PbGe9 in Cm; DFT-PBEsol; elastic Debye temperature: 289.5 K